| Formula | Symmetry | System | Theory | Remark | Relative decrease in lattice thermal conductivity κ_L at 300 K [%] | Δ(1/κ) at 300 K [m K/kW] |
|---|---|---|---|---|---|---|
| wurtzite AlN | P63mc | Bi incorporated on the Al sublattice, neutral, 1e20 defects/cm³, averaged over directions | PBEsol (partly with r²SCAN force constants) + T-matrix and Boltzmann transport | the same calculation in r2SCAN missed its lab check | 71 | 8.0 |